First-principles data

| Formula | Space group | Case | Functional | Result |
|---|---|---|---|---|
| Ti$_{3}$S$_{5}$ | C2/c | - | MVS | calculated E$_{gap}$ 0.00 eV |
| VSn$_{3}$Se$_{8}$ | P$\bar{3}$m1 | - | rev-vdW-DF2 | formation enthalpy -0.38 eV/atom |
| Cu$_{3}$AsSeS$_{3}$ | Aem2 | - | PBEsol | V/N 18.7 Å³/atom |
| Pb3P2Se6 | P-3 | -2% uniaxial strain along [1-100] | SevenNet-l3i5 (machine-learned potential) | strain energy 0.785 meV atom⁻¹; uniaxial stress (+ tensile, − compressive) -0.420 GPa |